First-principles data

According to TASK, Lu substituting for Y (site 2 of 2) in Gd3YO6 (space group R-3) (1 in 4) has a total spin magnetic moment of the cell of 84 Bohr magnetons and a maximum local spin moment of 6.747 Bohr magnetons. At the vdW-DF2 level, tetragonal Cu1 Mg2 Sc2 (space group #139) (remark: doubtful: the average over energy may be far from the value at the Fermi level itself, and can even change the other way) shows a DOS near EF (about ±0.4 eV) of 0.959 states/eV per atom. According to PBEsol, the neutral strontium vacancy (12-fold site) in tetragonal Nb3 O10 Sr4 (space group #139) (cell size N_atoms = 34) has a DOS near EF (about ±0.4 eV) of 0.206 states/eV per atom. According to PBEsol, cobalt incorporated on the magnesium sublattice in ringwoodite (dimagnesium silicate) (1-in-16 replacement) has a total spin magnetic moment of the cell of 3 Bohr magnetons and a maximum local spin moment of 2.499 Bohr magnetons. According to HSE12s+SOC, the (100) face of tetragonal Ba2 F6 Mg1 (space group #139) (film 4.0 angstroms in thickness) (remark: doubtful: it includes the strain energy of another functional's geometry) has an E_surf of 0.36 J m-2. According to PBEsol, the neutral strontium vacancy in trigonal Ga3 Ge2 Pt1 Sr3 (space group #157) (27-atom supercell, elemental reference states) (remark: doubtful: this method may have relaxed the cell to another structure than the given one) has a defect formation energy of 3.01 eV. According to MACE-MPA-0+D3(BJ) (machine-learned potential), rhombohedral scandium(III) iodide (space group #148) has a cell volume per atom of 37.0 Å³ per atom. According to PBEsol+DMFT, trigonal Al2 Cu3 Ni1 (space group #156) has a largest long-lived d-shell local moment in the paramagnetic state of 0.294 Bohr magnetons and a largest instantaneous d-shell magnetic moment of 1.012 Bohr magnetons. At the r2SCAN level, the (10-10) surface of ScAgGa (space group P-62m) (19.2 Å film) shows an average nearest-neighbor distance ⟨dNN⟩ of 2.745 Å, a vertical distance between the film's topmost and bottommost nuclei of 17.67 Å and a minimum nearest-neighbour distance of 2.661 Å. According to r2SCAN, Mn substituting for Ti in TiAu2 (space group I4/mmm) (1 in 9) has a cell length a of 3.437 Å, a unit cell dimension c of 8.565 Å, a mean distance between the dopant and its 10 nearest neighbours of 2.827 Å and a relative change in volume per atom of -0.070 %. According to HSE06, La2Se3S (space group Imm2) has an average nearest-neighbor distance for sulfur atoms of 2.238 Å. According to PBEsol, a (100) film of Hf2 Mg3 N6 Ti1 (slab thickness of about 13 Å, indexed in the ordered cell, Mg atoms nearest the surface replaced with Ca) has an ionization potential (IP) of 2.83 eV.